{"formula": "Bi at the coincidence interface of Cu(111) with Al-terminated wurtzite AlN(0001)", "case": "one solute atom per 0.72 nm², matched at 13:9 surface cells, rotated by 13.9°, AlN strained by -2.2% and -2.2%", "xc": "r2SCAN", "remark": "not checked against measurements; an idealized interface, with no sites tried inside the AlN; the conductor would break within itself first; includes a transfer of charge that parted faces wouldn't have", "surface segregation energy, substitutional solute in bulk Cu to the AlN fracture surface, negative if bound [eV]": -4.09}
{"formula": "solute In at the Σ9 (111)/(-1-15) asymmetric grain boundary ([1-10] tilt axis) in fcc copper", "case": "one solute per 1.00 nm² of boundary area", "xc": "r2SCAN", "remark": "not checked against measurements", "segregation energy to the free surface, referenced to a substitutional solute in bulk Cu, without solute migration to another surface site after cleavage (negative favours segregation) [eV]": -1.23}
{"formula": "Ge at the Cu(111)/bilayer graphene coincidence interface", "case": "one solute atom per 0.66 nm², matched at 12:13 surface cells, rotated by 16.1°, graphene strained by -1.5% and -1.5%", "xc": "r2SCAN+rVV10", "remark": "not checked against measurements; an idealized interface, with no sites tried inside the graphene", "solute free-surface segregation energy, Cu fracture surface vs bulk Cu substitutional site (negative if favourable) [eV]": -0.85}
{"formula": "interfacial W in the Cu(111)/N-TiN(111) coincidence interface (N-terminated TiN)", "case": "one solute per 0.66 nm² of interface, lattice-matched at 4:3 surface cells with a 30° twist, mismatch strain of -2.4% and -2.4% taken up by TiN", "xc": "r2SCAN", "remark": "not checked against measurements; an idealized interface, with no sites tried inside the TiN; the two sides sheared, so it depends on the coverage", "surface segregation energy, substitutional solute in bulk Cu to the TiN fracture surface, negative if bound [eV]": -2.72}
{"formula": "Ar at the coincidence interface of Cu(111) with Ru(0001)", "case": "one solute atom per 0.72 nm², matched at 13:12 surface cells, rotated by 16.1°, Ru strained by -2.7% and -2.7%", "xc": "r2SCAN", "remark": "not checked against measurements; an idealized interface, with no sites tried inside the Ru; the conductor would break within itself first", "solute free-surface segregation energy, Cu fracture surface vs bulk Cu substitutional site (negative if favourable) [eV]": -6.03}
{"formula": "Pd at the Cu(111)/Ta-terminated rock-salt TaN(111) coincidence interface", "case": "one solute per 0.72 nm² of interface, lattice-matched at 13:9 surface cells with a 13.9° twist, mismatch strain of -2.3% and -2.3% taken up by TaN", "xc": "r2SCAN", "remark": "not checked against measurements; an idealized interface, with no sites tried inside the TaN; the partner has distorted; the conductor would break within itself first", "solute free-surface segregation energy, Cu fracture surface vs bulk Cu substitutional site (negative if favourable) [eV]": -0.19}
{"formula": "Y at the coincidence interface of Cu(111) with Al-terminated α-Al2O3(0001)", "case": "one solute atom per 0.72 nm², matched at 13:4 surface cells, rotated by 13.9°, Al2O3 strained by -4.2% and -4.2%", "xc": "r2SCAN", "remark": "not checked against measurements; an idealized interface, with no sites tried inside the Al2O3; the cell's two interfaces act on each other across the thin layer; a lower, rearranged form isn't counted; the fracture surfaces are metastable", "solute free-surface segregation energy, Cu fracture surface vs bulk Cu substitutional site (negative if favourable) [eV]": -2.25}